Simulation summary

| Compound | Space group | Theory | Remark | Energy of mixing ΔE$_{mix}$ (reference states: Mg$_{3}$Cu$_{2}$In$_{2}$ and Pb$_{3}$Cu$_{2}$In$_{2}$, both in space group Cmmm) [meV/atom] |
|---|---|---|---|---|
| Mg$_{3}$Pb$_{3}$Cu$_{4}$In$_{4}$ | C2/m | BEEF-vdW | doubtful: it includes the strain energy of another functional's geometry | 24.24 |